Relaxed structures from a DFT study of Be on Al's site next to Y on Al's site in AlN (P63mc)

They can include metastable forms and reference structures, such as a clean host or a free molecule. Learned potentials proposed many of the starting structures, and made any amorphous part.

A periodic cell (Al148BeN150Y, net moment 1 μB), relaxed in HSE06:
300
Lattice="15.5237 0 0 -7.7618 13.4439 0 0 0 14.9044" pbc="T T T"
Al 3.112 1.794 -0.001
Al 12.471 1.926 0.02
Al -1.527 4.515 0.005
Al 1.561 4.479 0
Al 4.662 4.473 0
Al 7.769 4.451 0.003
Al 6.22 7.146 0.002
Al -0.003 7.159 0.005
Al 3.108 7.165 0
Al 9.313 7.163 -0.001
Al 1.513 9.813 0.004
Al 4.683 9.827 0.002
Al -4.661 9.858 -0.001
Al -6.198 12.55 0.004
Al 6.255 12.532 0.004
Al -3.126 12.552 0.004
Al -0.072 12.554 0
Be 9.213 1.877 0.067
N 9.319 1.785 1.848
N -0.006 1.791 1.896
N 3.103 1.792 1.897
N 6.21 1.789 1.898
N 12.415 1.796 1.898
N -1.548 4.484 1.901
N 1.554 4.48 1.898
N 4.658 4.479 1.897
N 7.763 4.476 1.897
N 10.871 4.48 1.896
N -3.105 7.169 1.897
N 0.001 7.166 1.903
N 3.106 7.17 1.899
N 6.211 7.164 1.9
N 9.313 7.169 1.896
N -4.66 9.859 1.898
N -1.555 9.857 1.898
N 1.549 9.855 1.904
N 4.658 9.858 1.904
N 7.76 9.859 1.898
N -6.211 12.549 1.902
N -3.111 12.547 1.901
N -0.005 12.537 1.901
N 6.209 12.547 1.903
N 3.1 12.557 2.073
Al 1.552 0.897 2.484
Al 4.66 0.897 2.48
Al 7.782 0.902 2.455
Al 10.841 0.936 2.537
Al 13.968 0.893 2.492
Al 0.003 3.585 2.485
Al 3.107 3.584 2.483
Al 6.211 3.579 2.479
Al 9.315 3.559 2.454
Al 12.419 3.597 2.494
Al -1.554 6.277 2.489
Al 1.554 6.272 2.485
Al 4.659 6.27 2.484
Al 7.765 6.266 2.482
Al 10.864 6.272 2.48
Al -3.108 8.962 2.482
Al -0.005 8.96 2.49
Al 3.104 8.963 2.489
Al 6.211 8.957 2.487
Al 9.313 8.961 2.483
Al 1.533 11.64 2.531
Al 4.665 11.644 2.525
Al 7.764 11.65 2.49
Al -4.66 11.65 2.488
Al -1.559 11.65 2.487
N 1.551 0.898 4.381
N 4.654 0.896 4.379
N 7.765 0.895 4.375
N 10.866 0.92 4.422
N 13.968 0.897 4.39
N 0.001 3.586 4.382
N 3.105 3.585 4.381
N 6.208 3.585 4.376
N 9.313 3.584 4.37
N 12.423 3.588 4.387
N -1.554 6.276 4.384
N 1.553 6.273 4.383
N 4.657 6.273 4.381
N 7.762 6.274 4.379
N 10.866 6.276 4.378
N -3.107 8.963 4.38
N -0.003 8.961 4.387
N 3.104 8.964 4.391
N 6.209 8.96 4.386
N 9.312 8.963 4.381
N 1.536 11.641 4.419
N 4.671 11.643 4.417
N -4.66 11.651 4.384
N -1.558 11.651 4.385
N 7.762 11.652 4.387
Al 0.001 1.794 4.968
Al 3.105 1.793 4.966
Al 6.21 1.792 4.955
Al 9.304 1.801 4.978
Al 12.422 1.801 4.988
Al -1.549 4.485 4.969
Al 1.554 4.481 4.968
Al 4.658 4.48 4.966
Al 7.762 4.48 4.956
Al 10.861 4.483 4.958
Al -3.108 7.171 4.966
Al 0 7.169 4.969
Al 3.106 7.169 4.968
Al 6.21 7.167 4.967
Al 9.313 7.17 4.965
Al -4.659 9.858 4.967
Al -1.556 9.859 4.969
Al 1.548 9.853 4.986
Al 4.66 9.854 4.984
Al 7.761 9.858 4.969
Al -6.209 12.549 4.969
Al -3.109 12.549 4.967
Al 3.103 12.549 4.957
Al 6.214 12.547 4.985
Al -0.009 12.551 4.976
N 0.003 1.796 6.864
N 3.104 1.794 6.864
N 6.204 1.796 6.854
N 9.31 1.797 6.877
N 12.421 1.798 6.883
N -1.549 4.486 6.864
N 1.553 4.483 6.865
N 4.657 4.482 6.864
N 7.758 4.484 6.855
N 10.866 4.487 6.855
N -3.106 7.173 6.864
N 0.001 7.171 6.865
N 3.105 7.169 6.865
N 6.208 7.171 6.865
N 9.313 7.172 6.863
N -4.659 9.86 6.865
N -1.556 9.859 6.865
N 1.551 9.859 6.883
N 4.657 9.86 6.882
N 7.761 9.86 6.866
N -0.004 12.548 6.874
N 6.209 12.55 6.882
N -6.211 12.55 6.866
N -3.108 12.55 6.865
N 3.103 12.551 6.87
Al 4.657 0.899 7.449
Al 7.751 0.9 7.441
Al 6.21 3.585 7.447
Al 9.311 3.597 7.44
Al 12.418 3.598 7.446
Al -1.553 6.279 7.449
Al 7.761 6.274 7.448
Al 10.865 6.277 7.448
Al 1.554 0.899 7.452
Al 10.864 0.896 7.454
Al 13.978 0.901 7.452
Al 0.002 3.588 7.45
Al 3.106 3.586 7.451
Al 1.553 6.275 7.451
Al 4.657 6.273 7.451
Al -3.108 8.964 7.452
Al -0.006 8.963 7.452
Al 3.104 8.958 7.454
Al 6.212 8.961 7.454
Al 9.313 8.963 7.452
Al -4.658 11.653 7.45
Al -1.558 11.652 7.451
Al 1.553 11.658 7.458
Al 4.65 11.656 7.461
Al 7.764 11.651 7.453
N 1.553 0.899 9.35
N 4.656 0.899 9.347
N 7.748 0.9 9.328
N 13.98 0.902 9.344
N 0.002 3.588 9.348
N 3.106 3.586 9.349
N 6.21 3.586 9.347
N 9.312 3.602 9.329
N 12.419 3.603 9.339
N -1.553 6.281 9.345
N 1.553 6.275 9.348
N 4.657 6.274 9.349
N 7.761 6.276 9.346
N 10.865 6.279 9.347
N -3.108 8.965 9.35
N -0.006 8.964 9.346
N 3.105 8.958 9.347
N 6.211 8.963 9.349
N 9.312 8.964 9.35
N -4.66 11.652 9.347
N -1.559 11.651 9.346
N 7.763 11.651 9.349
N 10.866 0.9 9.368
N 1.555 11.661 9.373
N 4.647 11.66 9.374
Al 0.005 1.798 9.936
Al 3.107 1.794 9.936
Al 6.208 1.794 9.941
Al 9.289 1.811 9.891
Al 12.434 1.813 9.903
Al -1.548 4.492 9.927
Al 1.555 4.484 9.935
Al 4.659 4.481 9.935
Al 7.761 4.485 9.935
Al 10.861 4.488 9.932
Al -3.107 7.173 9.934
Al 0 7.172 9.932
Al 3.106 7.168 9.937
Al 6.21 7.169 9.935
Al 9.312 7.172 9.934
Al -4.659 9.861 9.935
Al -1.556 9.861 9.936
Al 1.55 9.851 9.922
Al 4.656 9.852 9.928
Al 7.762 9.859 9.937
Al -6.208 12.55 9.934
Al -3.109 12.551 9.933
Al -0.016 12.561 9.927
Al 6.217 12.555 9.926
Al 3.1 12.557 9.969
N 0.002 1.798 11.837
N 3.106 1.794 11.835
N 6.212 1.793 11.839
N 9.275 1.823 11.765
N 12.444 1.829 11.794
N -1.54 4.495 11.823
N 1.556 4.483 11.833
N 4.659 4.48 11.832
N 7.761 4.483 11.832
N 10.861 4.482 11.831
N -3.107 7.171 11.833
N 0.002 7.169 11.828
N 3.107 7.167 11.835
N 6.211 7.166 11.832
N 9.312 7.171 11.832
N 1.55 9.84 11.81
N 4.656 9.847 11.819
N -4.661 9.861 11.833
N -1.555 9.862 11.834
N 7.759 9.861 11.836
N -6.208 12.552 11.83
N -3.115 12.552 11.828
N -0.026 12.567 11.817
N 6.223 12.561 11.818
N 3.095 12.585 11.943
Al 10.847 1.018 12.29
Al 1.555 0.898 12.419
Al 4.661 0.898 12.423
Al 13.969 0.905 12.407
Al 0.004 3.592 12.417
Al 3.108 3.586 12.419
Al 6.211 3.584 12.421
Al 9.306 3.579 12.435
Al 12.43 3.617 12.404
Al -1.55 6.283 12.416
Al 1.553 6.274 12.42
Al 4.659 6.271 12.42
Al 7.763 6.269 12.421
Al 10.863 6.274 12.421
Al -3.109 8.964 12.42
Al -0.007 8.956 12.42
Al 3.103 8.96 12.418
Al 6.212 8.954 12.422
Al 9.313 8.962 12.421
Al 1.482 11.619 12.383
Al 4.704 11.628 12.4
Al -4.66 11.653 12.419
Al -1.568 11.657 12.419
Al 7.77 11.654 12.419
Al 7.775 0.912 12.452
N 10.786 1.385 14.197
N 1.349 11.532 14.249
N 1.55 0.898 14.319
N 4.666 0.899 14.321
N 7.826 0.909 14.346
N 13.936 0.9 14.318
N 9.323 3.543 14.326
N 0.003 3.587 14.318
N 3.107 3.584 14.316
N 6.211 3.578 14.317
N 12.453 3.661 14.301
N -1.551 6.285 14.314
N 1.554 6.27 14.319
N 4.659 6.267 14.319
N 7.771 6.25 14.319
N 10.862 6.27 14.317
N -0.027 8.927 14.316
N 6.228 8.928 14.318
N -3.115 8.959 14.317
N 3.101 8.963 14.32
N 9.314 8.957 14.318
N -1.603 11.648 14.314
N 4.803 11.569 14.268
N -4.664 11.65 14.316
N 7.794 11.65 14.316
Y 3.033 12.724 14.793
Al 0 1.795 14.903
Al 6.247 1.783 14.902
Al 10.855 4.471 14.902
Al -3.11 7.168 14.902
Al -1.563 9.855 14.901
Al 7.765 9.853 14.902

A periodic cell (Al148BeN150Y, charge -1), relaxed in HSE06:
300
Lattice="15.5237 0 0 -7.7618 13.4439 0 0 0 14.9044" pbc="T T T"
Al 3.104 1.789 -0.001
Al 1.553 4.481 0.001
Al 4.655 4.481 0.001
Al -3.102 7.174 -0.001
Al 0.004 7.178 -0.001
Al 3.104 7.17 0.001
Al 6.204 7.178 -0.001
Al 9.31 7.174 -0.001
Al -1.544 9.862 -0.001
Al 7.752 9.862 -0.001
Be 3.104 12.378 0.026
N 9.062 1.933 1.805
N 12.67 1.933 1.805
N 3.104 12.226 1.756
N 0.064 1.798 1.894
N 3.104 1.792 1.897
N 6.144 1.798 1.894
N -1.518 4.53 1.895
N 1.559 4.483 1.898
N 4.649 4.483 1.898
N 7.726 4.53 1.895
N 10.866 4.475 1.896
N -3.106 7.173 1.9
N -0.001 7.164 1.897
N 3.104 7.153 1.899
N 6.209 7.164 1.897
N 9.315 7.173 1.9
N 1.523 9.786 1.896
N 4.685 9.786 1.896
N -4.658 9.858 1.897
N -1.557 9.856 1.9
N 7.765 9.856 1.9
N -6.208 12.543 1.9
N -3.108 12.543 1.9
N 0.007 12.551 1.901
N 6.201 12.551 1.901
Y 10.866 0.842 2.28
Al 1.547 11.57 2.449
Al 4.661 11.57 2.449
Al 1.574 0.89 2.488
Al 4.634 0.89 2.488
Al 7.686 0.912 2.474
Al 14.046 0.912 2.474
Al 0.009 3.589 2.478
Al 3.104 3.583 2.482
Al 6.199 3.589 2.478
Al 9.262 3.632 2.475
Al 12.47 3.632 2.475
Al -1.545 6.292 2.488
Al 1.551 6.272 2.482
Al 4.657 6.272 2.482
Al 7.754 6.292 2.488
Al 10.866 6.273 2.481
Al -0.014 8.942 2.487
Al 3.104 8.947 2.474
Al 6.223 8.942 2.486
Al -3.108 8.965 2.483
Al 9.316 8.965 2.483
Al -4.658 11.647 2.483
Al -1.548 11.651 2.478
Al 7.756 11.651 2.478
N 1.557 0.892 4.388
N 4.652 0.892 4.388
N 7.754 0.898 4.379
N 13.978 0.898 4.379
N 0 3.584 4.382
N 3.104 3.582 4.383
N 6.208 3.584 4.382
N 9.309 3.588 4.38
N 12.423 3.588 4.38
N -1.553 6.277 4.388
N 1.55 6.271 4.384
N 4.658 6.271 4.384
N 7.762 6.277 4.388
N 10.866 6.272 4.382
N -3.107 8.962 4.383
N -0.007 8.956 4.387
N 3.104 8.956 4.38
N 6.216 8.956 4.387
N 9.316 8.962 4.383
N -4.658 11.649 4.383
N -1.553 11.649 4.38
N 1.551 11.641 4.37
N 4.657 11.641 4.37
N 7.762 11.649 4.38
N 10.866 0.891 4.531
Al 0.003 1.791 4.971
Al 3.104 1.791 4.973
Al 6.206 1.791 4.971
Al 9.304 1.795 4.995
Al 12.428 1.795 4.995
Al -1.551 4.482 4.971
Al 1.552 4.48 4.967
Al 4.656 4.48 4.967
Al 7.759 4.482 4.971
Al 10.866 4.476 4.966
Al -3.106 7.17 4.969
Al 0 7.168 4.973
Al 3.104 7.168 4.966
Al 6.208 7.168 4.973
Al 9.315 7.17 4.969
Al -4.658 9.858 4.969
Al -1.553 9.858 4.967
Al 1.551 9.854 4.962
Al 4.657 9.854 4.962
Al 7.762 9.858 4.967
Al -6.211 12.544 4.968
Al -3.104 12.544 4.968
Al 0.006 12.545 4.957
Al 3.104 12.527 4.993
Al 6.202 12.545 4.957
N 0.002 1.791 6.87
N 3.104 1.792 6.87
N 6.206 1.791 6.87
N 9.297 1.801 6.889
N 12.435 1.801 6.889
N -1.552 4.483 6.87
N 1.552 4.48 6.865
N 4.656 4.48 6.865
N 7.76 4.483 6.87
N 10.866 4.478 6.87
N -3.106 7.17 6.867
N 0 7.168 6.87
N 3.104 7.167 6.865
N 6.208 7.168 6.87
N 9.314 7.17 6.867
N -4.658 9.858 6.867
N -1.554 9.858 6.866
N 1.55 9.854 6.863
N 4.658 9.854 6.863
N 7.762 9.858 6.866
N -6.21 12.545 6.866
N -3.106 12.545 6.866
N 0.001 12.547 6.863
N 3.104 12.526 6.886
N 6.207 12.547 6.863
Al 10.866 0.893 7.43
Al 1.553 0.893 7.453
Al 4.656 0.893 7.453
Al 7.759 0.893 7.464
Al 13.973 0.893 7.464
Al 0 3.584 7.452
Al 3.104 3.584 7.453
Al 6.208 3.584 7.452
Al 9.311 3.585 7.465
Al 12.421 3.585 7.465
Al -1.553 6.275 7.453
Al 1.553 6.273 7.453
Al 4.655 6.273 7.453
Al 7.761 6.275 7.453
Al 10.866 6.273 7.451
Al -3.105 8.963 7.453
Al 0 8.962 7.452
Al 3.104 8.962 7.45
Al 6.208 8.962 7.452
Al 9.313 8.963 7.453
Al 1.55 11.645 7.459
Al 4.658 11.645 7.459
Al -4.658 11.65 7.454
Al -1.55 11.651 7.45
Al 7.758 11.651 7.45
N 1.553 0.894 9.349
N 4.656 0.894 9.349
N 10.866 0.896 9.337
N 0.001 3.585 9.347
N 3.104 3.584 9.349
N 6.207 3.585 9.347
N -1.553 6.275 9.349
N 1.552 6.273 9.349
N 4.656 6.273 9.349
N 7.761 6.275 9.349
N 10.866 6.277 9.347
N 0 8.963 9.349
N 3.104 8.962 9.346
N 6.208 8.963 9.349
N -1.552 11.651 9.347
N 7.761 11.651 9.347
N 7.762 0.894 9.362
N 13.97 0.894 9.362
N 9.313 3.584 9.362
N 12.419 3.584 9.362
N -3.105 8.964 9.35
N 9.313 8.964 9.35
N 1.552 11.649 9.351
N 4.657 11.649 9.351
N -4.658 11.651 9.351
Al 0 1.792 9.935
Al 3.104 1.791 9.935
Al 6.208 1.792 9.935
Al -1.55 4.482 9.936
Al 1.552 4.481 9.937
Al 4.656 4.481 9.937
Al 7.758 4.482 9.936
Al 10.866 4.485 9.936
Al -3.105 7.171 9.937
Al 0.001 7.172 9.936
Al 3.104 7.172 9.937
Al 6.207 7.172 9.936
Al 9.313 7.171 9.937
Al -4.658 9.859 9.938
Al -1.551 9.86 9.938
Al 1.554 9.862 9.943
Al 4.654 9.862 9.943
Al 7.759 9.86 9.938
Al -6.213 12.545 9.938
Al -3.103 12.545 9.938
Al 0.004 12.541 9.944
Al 6.205 12.541 9.944
Al 3.104 12.554 9.944
Al 9.325 1.783 9.952
Al 12.407 1.783 9.952
N 0.005 1.795 11.826
N 3.104 1.792 11.83
N 6.203 1.795 11.826
N -1.547 4.486 11.827
N 1.553 4.482 11.833
N 4.655 4.482 11.833
N 7.755 4.486 11.827
N 10.866 4.491 11.824
N -3.105 7.173 11.833
N 0.002 7.173 11.831
N 3.104 7.169 11.832
N 6.206 7.173 11.831
N 9.313 7.173 11.833
N -4.658 9.859 11.835
N -1.552 9.859 11.833
N 1.556 9.86 11.832
N 4.653 9.86 11.832
N 7.761 9.859 11.833
N -6.212 12.545 11.835
N -3.103 12.545 11.835
N 0.003 12.54 11.832
N 6.205 12.54 11.832
N 3.104 12.559 11.831
N 9.324 1.785 11.858
N 12.407 1.785 11.858
Al 1.552 0.895 12.418
Al 4.656 0.895 12.418
Al 7.755 0.888 12.408
Al 13.977 0.888 12.408
Al 0 3.584 12.42
Al 3.104 3.584 12.42
Al 6.209 3.584 12.42
Al 9.314 3.592 12.407
Al 12.418 3.592 12.407
Al -1.55 6.278 12.418
Al 1.552 6.275 12.421
Al 4.656 6.275 12.421
Al 7.758 6.278 12.418
Al 10.866 6.278 12.422
Al -3.103 8.965 12.422
Al 0.006 8.968 12.423
Al 3.104 8.965 12.426
Al 6.202 8.968 12.423
Al 9.311 8.965 12.422
Al -4.658 11.652 12.423
Al -1.544 11.652 12.428
Al 7.752 11.652 12.428
Al 10.866 0.869 12.526
Al 1.571 11.658 12.454
Al 4.637 11.658 12.454
N 1.559 0.893 14.311
N 4.649 0.893 14.311
N 7.73 0.888 14.288
N 14.002 0.888 14.288
N 0.002 3.585 14.318
N 3.104 3.583 14.317
N 6.206 3.585 14.318
N 9.305 3.621 14.289
N 12.427 3.621 14.289
N -1.549 6.285 14.312
N 1.552 6.271 14.317
N 4.656 6.271 14.317
N 7.757 6.285 14.312
N 10.866 6.283 14.32
N -3.104 8.967 14.319
N 0.003 8.964 14.315
N 3.104 8.952 14.319
N 6.206 8.964 14.315
N 9.312 8.967 14.319
N -4.658 11.652 14.32
N -1.543 11.654 14.324
N 1.587 11.655 14.321
N 4.622 11.655 14.321
N 7.751 11.654 14.324
N 10.866 0.892 14.447
Al 9.261 1.819 14.849
Al 12.471 1.819 14.849
Al 0.009 1.788 14.901
Al 6.199 1.788 14.901
Al -1.546 4.494 14.902
Al 7.754 4.494 14.902
Al 10.866 4.481 14.893
Al -4.658 9.861 14.903
Al 1.565 9.88 14.901
Al 4.643 9.88 14.901
Al -6.218 12.547 14.903
Al -3.098 12.547 14.903
Al 0.049 12.544 14.894
Al 6.159 12.544 14.894

A periodic cell (Al148BeN150Y, net moment 1 μB), relaxed in DD-r2SCAN (23.6% exact exchange):
300
Lattice="15.468 0 0 -7.734 13.3956 0 0 0 14.8518" pbc="T T T"
Al 0.003 1.787 -0.001
Al 3.102 1.787 0
Al 12.437 1.917 0.024
Al 7.741 4.438 0.002
Al -1.524 4.497 0.005
Al 1.554 4.462 0.001
Al 4.645 4.457 0
Al 10.811 4.454 -0.001
Al -3.1 7.14 -0.001
Al -0.004 7.131 0.005
Al 3.096 7.138 0.001
Al 6.196 7.121 0.003
Al 9.279 7.137 -0.001
Al -4.645 9.821 0
Al 1.506 9.776 0.004
Al 4.666 9.791 0.003
Al 7.738 9.816 -0.001
Al -6.175 12.503 0.005
Al -3.114 12.505 0.004
Al -0.072 12.506 0
Al 6.234 12.485 0.005
Be 9.176 1.885 0.064
N 9.287 1.777 1.844
N -0.006 1.783 1.89
N 3.092 1.785 1.891
N 6.189 1.782 1.891
N 12.371 1.787 1.892
N -1.544 4.466 1.894
N 1.548 4.462 1.892
N 4.64 4.462 1.891
N 7.734 4.46 1.891
N 10.832 4.463 1.891
N -3.095 7.142 1.891
N 0 7.139 1.897
N 3.094 7.143 1.893
N 6.188 7.138 1.894
N 9.279 7.142 1.89
N -4.644 9.823 1.892
N -1.55 9.82 1.892
N 1.543 9.818 1.898
N 4.641 9.821 1.898
N 7.732 9.822 1.892
N -6.188 12.502 1.896
N -3.1 12.501 1.895
N -0.004 12.491 1.894
N 6.187 12.5 1.897
N 3.089 12.51 2.072
Al 7.755 0.897 2.447
Al 9.281 3.546 2.446
Al 1.547 0.892 2.476
Al 4.644 0.893 2.472
Al 10.803 0.931 2.532
Al 13.919 0.888 2.485
Al 0.002 3.571 2.477
Al 3.096 3.57 2.475
Al 6.189 3.566 2.471
Al 12.373 3.583 2.487
Al 1.548 6.249 2.477
Al 4.641 6.247 2.476
Al 7.736 6.243 2.474
Al 10.825 6.248 2.472
Al -1.549 6.253 2.48
Al -3.097 8.928 2.474
Al -0.006 8.926 2.482
Al 3.093 8.929 2.482
Al 6.188 8.924 2.479
Al 9.279 8.927 2.475
Al -4.642 11.607 2.48
Al -1.553 11.607 2.479
Al 1.527 11.596 2.525
Al 4.649 11.6 2.519
Al 7.736 11.606 2.482
N 1.545 0.893 4.366
N 4.638 0.892 4.364
N 7.738 0.89 4.36
N 10.828 0.915 4.409
N 13.918 0.892 4.376
N 0.001 3.571 4.367
N 3.093 3.571 4.366
N 6.185 3.571 4.362
N 9.279 3.57 4.355
N 12.378 3.573 4.372
N 1.547 6.25 4.368
N 4.64 6.249 4.367
N -1.548 6.252 4.369
N 7.734 6.251 4.364
N 10.826 6.252 4.363
N -3.096 8.929 4.365
N -0.003 8.927 4.373
N 3.092 8.931 4.376
N 6.187 8.927 4.371
N 9.279 8.93 4.366
N -4.643 11.608 4.369
N -1.552 11.608 4.37
N 1.53 11.598 4.405
N 4.655 11.6 4.403
N 7.734 11.609 4.373
Al 3.094 1.785 4.949
Al 6.188 1.784 4.938
Al 4.641 4.463 4.949
Al 7.734 4.463 4.939
Al 10.822 4.465 4.942
Al -3.097 7.144 4.95
Al 6.188 7.14 4.95
Al 9.279 7.143 4.948
Al -3.097 12.503 4.95
Al 3.092 12.503 4.941
Al 0.002 1.787 4.952
Al 9.271 1.794 4.962
Al 12.377 1.793 4.972
Al -1.544 4.468 4.952
Al 1.549 4.464 4.951
Al -0.001 7.142 4.952
Al 3.094 7.141 4.951
Al -4.643 9.822 4.951
Al -1.551 9.822 4.952
Al 1.542 9.816 4.97
Al 4.643 9.817 4.968
Al 7.734 9.821 4.953
Al -6.187 12.503 4.952
Al -0.009 12.505 4.959
Al 6.192 12.501 4.969
N 0.003 1.788 6.841
N 3.093 1.787 6.84
N 6.182 1.788 6.83
N -1.544 4.468 6.841
N 1.548 4.465 6.841
N 4.639 4.465 6.84
N 7.73 4.467 6.831
N 10.826 4.47 6.832
N -3.095 7.145 6.84
N 0 7.144 6.841
N 3.093 7.142 6.841
N 6.186 7.144 6.841
N 9.279 7.145 6.839
N -4.643 9.823 6.842
N -1.551 9.823 6.842
N 7.733 9.823 6.843
N -6.188 12.504 6.843
N -3.097 12.504 6.841
N 3.092 12.504 6.847
N 9.277 1.79 6.854
N 12.377 1.79 6.861
N 1.545 9.822 6.859
N 4.64 9.823 6.858
N -0.005 12.502 6.85
N 6.187 12.503 6.858
Al 1.549 0.894 7.426
Al 4.64 0.895 7.423
Al 7.723 0.895 7.417
Al 10.825 0.892 7.429
Al 13.928 0.896 7.426
Al 0.002 3.574 7.425
Al 3.094 3.572 7.425
Al 6.187 3.571 7.421
Al 9.278 3.583 7.415
Al 12.373 3.584 7.421
Al 4.64 6.249 7.425
Al -1.548 6.255 7.423
Al 1.547 6.251 7.425
Al 7.732 6.25 7.422
Al 10.825 6.253 7.423
Al -3.097 8.931 7.426
Al -0.006 8.929 7.426
Al 3.093 8.925 7.429
Al 6.189 8.927 7.428
Al 9.28 8.929 7.426
Al -4.642 11.609 7.425
Al -1.553 11.608 7.425
Al 1.547 11.614 7.432
Al 4.634 11.612 7.435
Al 7.737 11.607 7.428
N 1.548 0.895 9.317
N 4.64 0.895 9.315
N 7.72 0.896 9.297
N 10.827 0.895 9.337
N 13.93 0.897 9.311
N 0.002 3.574 9.316
N 3.094 3.572 9.317
N 6.188 3.572 9.314
N 9.278 3.588 9.297
N 12.374 3.589 9.307
N -1.548 6.257 9.312
N 1.547 6.251 9.316
N 4.64 6.25 9.316
N 7.733 6.252 9.313
N 10.826 6.255 9.315
N -3.097 8.931 9.317
N -0.007 8.93 9.313
N 3.093 8.925 9.314
N 6.189 8.929 9.317
N 9.279 8.931 9.317
N -4.643 11.609 9.314
N -1.554 11.608 9.314
N 1.549 11.617 9.34
N 4.631 11.616 9.341
N 7.736 11.608 9.317
Al 0.006 1.79 9.902
Al 3.096 1.787 9.902
Al 6.185 1.787 9.907
Al 9.255 1.804 9.858
Al 12.391 1.805 9.867
Al -1.543 4.474 9.893
Al 1.549 4.466 9.901
Al 4.642 4.464 9.9
Al 7.732 4.468 9.901
Al 10.821 4.47 9.899
Al -3.096 7.146 9.9
Al 0 7.145 9.898
Al 3.094 7.141 9.903
Al 6.187 7.142 9.901
Al 9.278 7.145 9.9
Al -4.643 9.824 9.901
Al -1.551 9.824 9.902
Al 1.544 9.813 9.887
Al 4.639 9.815 9.894
Al 7.734 9.823 9.903
Al -6.186 12.504 9.899
Al -3.098 12.505 9.899
Al -0.016 12.515 9.893
Al 3.089 12.509 9.932
Al 6.195 12.508 9.892
N 9.244 1.816 11.726
N 0.003 1.79 11.796
N 3.095 1.786 11.793
N 6.189 1.786 11.798
N 12.401 1.82 11.751
N -1.536 4.478 11.782
N 1.55 4.465 11.792
N 4.641 4.463 11.791
N 7.732 4.466 11.791
N 10.821 4.464 11.791
N -3.096 7.144 11.792
N 0.001 7.141 11.787
N 3.095 7.14 11.794
N 6.188 7.139 11.791
N 9.278 7.144 11.791
N -4.644 9.824 11.792
N -1.549 9.825 11.793
N 1.543 9.803 11.769
N 4.639 9.81 11.778
N 7.731 9.825 11.795
N -6.186 12.506 11.788
N -3.104 12.506 11.787
N -0.026 12.52 11.775
N 6.201 12.514 11.777
N 3.084 12.537 11.9
Al 10.81 1.009 12.236
Al 1.475 11.575 12.34
Al 1.551 0.894 12.376
Al 4.644 0.894 12.38
Al 7.747 0.907 12.407
Al 13.92 0.9 12.363
Al 0.003 3.578 12.374
Al 3.097 3.572 12.376
Al 6.188 3.571 12.379
Al 9.269 3.566 12.397
Al 12.385 3.603 12.361
Al 4.642 6.247 12.378
Al 7.734 6.246 12.379
Al -1.545 6.259 12.373
Al 1.547 6.25 12.377
Al 10.823 6.25 12.378
Al -3.098 8.93 12.378
Al -0.008 8.922 12.377
Al 3.091 8.926 12.375
Al 6.189 8.92 12.379
Al 9.279 8.928 12.378
Al -4.643 11.61 12.376
Al -1.563 11.614 12.376
Al 4.687 11.584 12.357
Al 7.743 11.611 12.375
N 10.762 1.376 14.14
N 1.342 11.488 14.197
N 4.788 11.526 14.218
N 1.546 0.894 14.269
N 4.649 0.894 14.271
N 7.797 0.903 14.294
N 13.891 0.895 14.268
N 9.282 3.536 14.279
N 0.002 3.573 14.268
N 3.095 3.57 14.267
N 6.188 3.566 14.267
N 12.405 3.643 14.252
N 1.547 6.247 14.269
N 4.641 6.244 14.269
N 7.74 6.231 14.269
N 10.822 6.246 14.268
N -1.546 6.26 14.264
N -3.104 8.925 14.267
N -0.028 8.893 14.266
N 3.09 8.93 14.27
N 6.204 8.896 14.269
N 9.281 8.924 14.268
N -4.647 11.607 14.267
N -1.598 11.605 14.264
N 7.767 11.607 14.266
Y 3.021 12.677 14.744
Al 6.225 1.777 14.85
Al -1.558 9.818 14.849
